DFT results

r2SCAN on HSE06 geometries run on m-hafnia, complex of an oxygen vacancy and a magnesium-for-hafnium substitution, charge +1, spin 1/2, on the O site with 3 Hf at a mean 2.08 Å, about C1 symmetry, nucleus: O with 1 Mg at 2.18 Å and 2 Hf at 2.18 to 2.28 Å, with the most spin (remark: this charge is never the stable one; in a test radical the isotropic part was over 25% off the all-electron value) finished: isotropic hyperfine parameter a for ¹⁷O = -88.8 MHz, ¹⁷O anisotropic hfi parameter (A∥ − a)/2 = -113 MHz
r2SCAN on HSE06 geometries run on alpha-quartz silica, complex of interstitial oxygen and a zirconium-for-silicon substitution, charge +2, spin 1, about C1 symmetry, nucleus: O with 2 Si at 1.62 Å, 2.85 Å from the atom with the most spin (remark: in a test radical the isotropic part was over 25% off the all-electron value) finished: isotropic hyperfine parameter a for ¹⁷O = -3.06 MHz, ¹⁷O anisotropic hfi parameter (A∥ − a)/2 = -1.50 MHz